{"formula": "beta-N4Si3", "sg": "P6_3/m", "case": "vacancy–B complex (V_N–B_Si), charge -1, spin 1/2, on the N site with 3 Si at a mean 1.73 Å, about Cs symmetry, nucleus: N with 3 Si at 1.71 to 1.80 Å, 1.8 Å from the atom with the most spin, mean of 2 alike", "xc": "r2SCAN on HSE06 geometries", "remark": "this charge is never the stable one", "¹⁴N quadrupole coupling constant e²qQ/h [MHz]": -2.18, "site spin magnetisation (Voronoi-cell integration) [electrons]": 0.034}
{"formula": "wurtzite GaN", "sg": "P63mc", "case": "vacancy of Ga next to interstitial F, charge +1, spin 3/2, about C3v symmetry, nucleus: N with 3 Ga at 1.92 to 1.93 Å, with the most spin, mean of 3 alike", "xc": "r2SCAN on HSE06 geometries", "remark": "a state with opposed spins is lower; the ground state is unsure", "¹⁴N quadrupole coupling constant e²qQ/h [MHz]": 4.14, "site spin magnetisation (Voronoi-cell integration) [electrons]": 0.850}